Calculated properties

r²SCAN, fully quasi-harmonic run on AlB2-type TiB2 (P6/mmm) finished: mean linear thermal expansion coefficient at room temperature within the full quasi-harmonic approximation (r2SCAN) = 5.1 ppm/K [experimental value: linear thermal expansion coefficient 8.28 10⁻⁶/K]